DFT results

Ba2NH [P-3m1], (11-20) surface, 5.8 Å film | PET-OMAD-S (machine-learned potential) | surface energy σ: 0.57 J/m^2
Sr2LuBiO6 [C2/m], neutral Sr interstitial, 30-atom cell, from the pure elements | r2SCAN meta-GGA (remark: doubtful) | formation energy E_f: 1.34 eV
Co-Pt-Cu compound CoPt2Cu [No. 160], (11-20) surface, 8.0 Å film | r2SCAN meta-GGA | net magnetic moment μ: 0.69 μB/atom
Cu2CrSe4, Bi substituting for Cu in a sheet, 1 in 8 | r2SCAN meta-GGA | z_max − z_min of the atomic positions: 2.949 Å | mean dopant–neighbour distance over the 4 closest atoms: 2.742 Å | change in the in-plane area per atom: 9.162 %
Mg4Ir2GeSi [No. 187] | DFT (PBEsol) | cell volume per atom: 16.8 Å3/atom
Pd-Ag-Sn compound PdAgSn4 [No. 123], point defect Pb_Sn, 1 in 16 | SG4 (remark: doubtful: it includes the strain energy of another functional's geometry) | substitution energy E_sub: 0.39 eV
zirconium zinc nitride Zr2ZnN [No. 63], (001) surface, 4.4 Å film | r2SCAN meta-GGA | workfunction: 3.27 eV
HfNbCSn, (10-10)-cut slab, about 8 Å thick, with Ge for the outermost Sn | HISS | near-Fermi-level density of states (DOS, window half-width ≈ 0.2 eV): 0.453 states/eV per atom